With PET-OMat-S (machine-learned potential), we obtain for the (11-20) surface plane of Ti2RhNiSb2 [R3m] (10.5 Å film) a surface energy γ of 1.3 J/m^2.

With PET-MAD-S 1.6 (machine-learned potential), we obtain for the (010) surface plane of HfZrW2C4 [C2/m] (4.7 Å film) a surface energy γ of 3.3 J/m^2.

Calculations on the (001) surface plane of perovskite cadmium metastannate (11.0 Å film) with WC (remark: doubtful: it includes the strain energy of another functional's geometry) yield a surface energy γ of 1.3 J/m^2.

Calculations on the (100) surface plane of disodium cyanamide [C2/m] (7.1 Å film) with DFT-HSE06 yield a surface energy γ of 0.6 J/m^2.

With PET-OMat-S (machine-learned potential), we obtain for the (11-20) surface plane of Cu2AsCl [P3m1] (10.0 Å film) a surface energy γ of -0.1 J/m^2.

With DFT-r2SCAN, we obtain for the (100) surface of ScPd2In7 [I4/mmm] (4.5 Å film) a surface energy γ of 0.9 J/m^2.

With DFT-HSE06, we obtain for the (110) surface plane of La2AuGe [Fm-3m] (7.9 Å film) (remark: doubtful: it includes the strain energy of another functional's geometry) a surface energy γ of 0.8 J/m^2.

With PBEsol+D3, we obtain for the (100) surface plane of ordered In0.8Ga0.2As [I-4] (9.5 Å film) (remark: doubtful: it includes the strain energy of another functional's geometry) a surface energy γ of 0.9 J/m^2.

Calculations on the (101) surface plane of V8Mo [I4/mmm] (11.3 Å film) with DFT-r2SCAN yield a surface energy γ of 2.8 J/m^2.

With SevenNet-l3i5+D3(BJ) (machine-learned potential), we obtain for the (010) surface plane of BeHg5Te6 [Cm] (13.5 Å film) a surface energy γ of 0.3 J/m^2.

With PET-MAD-S 1.6 (machine-learned potential), we obtain for the (110) surface plane of Zn2PAt [I-42d] (8.5 Å film) a surface energy γ of 0.4 J/m^2.

With WC, we obtain for the (11-20) surface of Sr2NiCu [R3m] (4.2 Å film) (remark: doubtful: it includes the strain energy of another functional's geometry) a surface energy γ of 0.9 J/m^2.

With PET-MAD-S 1.6 (machine-learned potential), we obtain for the (110) surface plane of Zr3InC [C2/m] (8.4 Å film) a surface energy γ of 1.7 J/m^2.

Calculations on the (001) surface of Ba3Sr [Cmcm] (10.3 Å film) with r²SCAN+SOC (remark: doubtful: it includes the strain energy of another functional's geometry) yield a surface energy γ of 0.3 J/m^2.

With DFT-r2SCAN, we obtain for the (11-20) surface plane of BaLaZn2Si2 [P-3m1] (6.4 Å film) a surface energy γ of 1.1 J/m^2.

Calculations on the (100) surface plane of Pd2Ni [I4/mmm] (6.8 Å film) with DFT-HSE06 (remark: doubtful: it includes the strain energy of another functional's geometry) yield a surface energy γ of 1.4 J/m^2.

Calculations on the (11-20) surface plane of In3Al2PSb4 [R3m] (4.4 Å film) with DFT-HSE06 (remark: doubtful: it includes the strain energy of another functional's geometry) yield a surface energy γ of 0.4 J/m^2.

With PET-OMAD-S (machine-learned potential), we obtain for the (110) surface plane of Zr3PtN [Cmcm] (9.6 Å film) a surface energy γ of 1.9 J/m^2.

With r²SCAN+rVV10, we obtain for the (010) surface plane of MgCd4Se2Te3 [Cm] (4.5 Å film) (remark: doubtful: it includes the strain energy of another functional's geometry) a surface energy γ of 0.4 J/m^2.

With WC, we obtain for the (010) surface plane of La3FeAu [C2/m] (5.7 Å film) (remark: doubtful: it includes the strain energy of another functional's geometry) a surface energy γ of 1.1 J/m^2.

With MS-PBEl, we obtain for the (10-10) surface of Ca6NiSb2 [P-62m] (14.2 Å film) (remark: doubtful: it includes the strain energy of another functional's geometry) a surface energy γ of 0.5 J/m^2.

Calculations on the (11-20) surface of Rb2LiIrH6 [P-3m1] (5.9 Å film) with DFT-r2SCAN yield a surface energy γ of 0.3 J/m^2.

With DFT-HSE06, we obtain for the (010) surface of Sc3SbSe2 [C2/c] (17.6 Å film) (remark: doubtful: it includes the strain energy of another functional's geometry) a surface energy γ of 0.8 J/m^2.

With DFT-HSE06, we obtain for the (100) surface plane of Hf4RuRh3 [I4/mmm] (4.5 Å film) (remark: doubtful: it includes the strain energy of another functional's geometry) a surface energy γ of 1.7 J/m^2.

Calculations on the (001) surface of KCuS [Pnma] (12.4 Å film) with r²SCAN+D3(BJ)-ATM yield a surface energy γ of 0.5 J/m^2.

With SCAN+rVV10, we obtain for the (110) surface plane of CaLaS2 [P4/mmm] (17.2 Å film) (remark: doubtful: it includes the strain energy of another functional's geometry) a surface energy γ of 0.7 J/m^2.

Calculations on the (100) surface plane of V2WCr3 [Cmmm] (8.3 Å film) with MACE-MPA-0 (machine-learned potential) yield a surface energy γ of 2.9 J/m^2.

With PET-OMat-S (machine-learned potential), we obtain for the (110) surface plane of MgAgAs-type ErAuSn (4.7 Å film) a surface energy γ of 1.0 J/m^2.

Calculations on the (100) surface plane of C49 zirconium disilicide (9.2 Å film) with optB86b-vdW (remark: doubtful: it includes the strain energy of another functional's geometry) yield a surface energy γ of 2.2 J/m^2.

Calculations on the (110) surface of wolframite-type ScNbO4 [P2/c] (3.7 Å film) with GAM (remark: doubtful: it includes the strain energy of another functional's geometry) yield a surface energy γ of 1.0 J/m^2.

With DFT-HSE06, we obtain for the (001) surface plane of Au2Cu [I4/mmm] (22.9 Å film) (remark: doubtful: it includes the strain energy of another functional's geometry) a surface energy γ of 0.8 J/m^2.

Calculations on the (10-10) surface plane of YNi2In [P63/mmc] (11.3 Å film) with rMS-RPBEl (remark: doubtful: it includes the strain energy of another functional's geometry) yield a surface energy γ of 1.6 J/m^2.